Calculated properties

According to HSE06 on r2SCAN geometries, MgZnO2 (Pmc21) with W on 12.5% of the Mg sites (2.6×10²¹ cm⁻³) (ordered alloy, periodic array of neutral dopants, at the undoped r2SCAN lattice, no spin-orbit coupling) (remark: not checked against measurements; the host is distorted throughout the cell) has a mean energy of the majority-spin W d level in the conduction band relative to the VBM of 6.11 eV, a majority-spin conduction-band W d level, bottom relative to E_VBM of 5.63 eV, a top of the W d level for majority spin inside the conduction band, VBM-referenced of 6.97 eV, a filling fraction of the majority-spin W d state in the conduction band of 0.0 % and a share on W of the majority-spin W d level in the conduction band of 49 %.